Formula  Space group  Method  Remark  Energy of mixing from NaNbN2 and LiNbN2 in the R-3m structure [meV/atom]
ordered Na0.25Li0.75NbN2  R-3m  GGA-PBEsol  doubtful: the cell and its end members may not have kept one structure  20.62